DFT results

Within r2SCAN+rVV10, Tl₃ThF₇ (space group Cmcm) is found to have a B_0 of 50 GPa.
Cs2LuAlO4 (space group P21) was studied in r²SCAN, where its r2SCAN electronic dielectric constant equals 3.10.
Within r²SCAN, MgSeO₃ (space group Pnma) is found to have a density ρ of 4.42 g/cc, a formation energy ΔE_cp relative to the most competing phases of 37 meV atom⁻¹ and a cohesion energy of 4.31 eV atom⁻¹.
K₂MnPdCl₆ (space group P2₁/c) was studied in r2SCAN+U, where its maximum local moment m_max equals 4.46 μ_B and its μ_0M equals 0.14 T.
Li₃Cr₅Te₈ (space group R3̄m) was studied in GGA-PBE, where its density ρ equals 5.76 g/cc, its formation energy ΔE_cp relative to the most competing phases equals 75 meV atom⁻¹, its cohesion energy equals 3.16 eV atom⁻¹ and its total density of states (TDOS) at E_F equals 0.26 per eV per atom.
Ni₆GaP₂ (space group P6̄2m) was studied in r²SCAN, where its E_f equals -0.42 eV atom⁻¹.
(ClO₂F)(ClF₃) (space group P1) was studied in r2SCAN+rVV10, where its calculated minimum direct energy gap equals 3.22 eV.
Within r2SCAN+U, LaCrF₆ (space group R3̄m) is found to have a net spin moment of 0.38 μ_B/atom.
Within r²SCAN, Li₃TaS₄ (space group Pmn2₁) is found to have a calculated bandgap energy of 1.84 eV.
Na₅InS₄ (space group P4̄2₁c) was studied in r²SCAN, where its density ρ equals 2.38 g/cc and its cohesion energy equals 3.13 eV atom⁻¹.
Within r²SCAN, KLaTc₂O₆ (space group P6₃/mmc) is found to have an E_f of -2.21 eV atom⁻¹.
Within r²SCAN, K₆LaSb₃ (space group C2/m) is found to have a net spin moment of 0.00 μ_B/atom.
Within r²SCAN, Ba₆Sr₄O (space group P4̄) is found to have a density ρ of 3.12 g/cc, a cohesion energy of 2.51 eV atom⁻¹ and a total density of states (TDOS) at E_F of 1.06 per eV per atom.
Eu₂HfO₄ (space group P2₁/c) was studied in r²SCAN, where its calculated minimum direct energy gap equals 0.44 eV.
Within HSE06, LiSO₃F (space group C2/m) is found to have a calculated minimum direct energy gap of 8.18 eV.
Within GGA-PBE, NdRuSi₃ (space group I4mm) is found to have an E_f of -0.68 eV atom⁻¹.
Within HSE06, CsH (space group Fd3̄m) is found to have a calculated bandgap energy of 2.42 eV. In experiments on CsH (Fm-3m), the band gap is 4.4 eV (at zero pressure).
Within r²SCAN, Ra₂MgMoO₆ (space group Fm3̄m) is found to have a density ρ of 7.97 g/cc and a cohesion energy of 5.52 eV atom⁻¹.
LiMgVF₆ (space group P4₂nm) (element: Li) was studied in r2SCAN+U, where its avg. E_bind of Li in the lattice equals 4.41 eV atom⁻¹, its mean deinsertion voltage from the starting composition to the Li-free host equals 4.41 V, its ΔV/V_0 on Li insertion (V_0 = volume of the Li-free host) equals -2.4 %, its energy of the fully Li-extracted structure relative to competing phases equals 35 meV atom⁻¹ and its average voltage for full Li extraction equals 4.41 V.
U4Ga7Al6 (space group Im-3m) was studied in GGA-PBE, where its volume per atom equals 19.1 Å3/atom.
Within r²SCAN, CaAlN (space group P4/nmm) is found to have a calculated bandgap energy of 0.00 eV.
Within r2SCAN+rVV10, NaF·3H₂O (space group Imm2) is found to have a density ρ of 1.81 g/cc, a formation energy ΔE_cp relative to the most competing phases of 31 meV atom⁻¹ and a cohesion energy of 3.62 eV atom⁻¹.
Within r2SCAN+U, Cs2Ta2VO8 (space group P4bm) is found to have a calculated minimum direct energy gap of 1.98 eV.
BeMnAlO4 (space group P21/c) was studied in r2SCAN+U, where its maximum local moment m_max equals 3.31 μ_B, its μ_0M equals 0.00 T and its FM stabilisation energy against the most favourable competing order equals -7.1 meV per magnetic atom.
B-type Lu₂O₃ was studied in GGA-PBE, where its calculated minimum direct energy gap equals 3.92 eV. As measured, Lu2O3 (cubic, Ia-3) has a band gap of 5.8 eV.
BaCaSe₂ (space group R3̄m) was studied in GGA-PBE, where its volume per atom equals 31.4 Å3/atom.
Hf₅Sn₂Te₄S₈ (space group C2/m) was studied in HSE06, where its calculated bandgap energy equals 0.99 eV.
Within r2SCAN+D4, Sb(N₃)₃ (space group R3̄) is found to have a net spin moment of 0.00 μ_B/atom.
TaRhGe (space group Pnma) was studied in GGA-PBE, where its net spin moment equals 0.00 μ_B/atom.
Within r²SCAN, Ti₃FeB₅ (space group Amm2) (remark: the magnetic order is undecided) is found to have a maximum local moment m_max of 2.22 μ_B, a μ_0M of 0.18 T, a magnitude of the spin polarisation P at the Fermi energy of 25 % and a FM stabilisation energy against the most favourable competing order of 0.0 meV per magnetic atom.
Within r²SCAN, Ba4S3Cl2 (space group C2/m) is found to have a density ρ of 3.55 g/cc, a formation energy ΔE_cp relative to the most competing phases of 73 meV atom⁻¹ and a cohesion energy of 4.71 eV atom⁻¹.
ZnIn₂SiP₄ (space group I4̄2m) was studied in r2SCAN+rVV10, where its volume per atom equals 22.0 Å3/atom.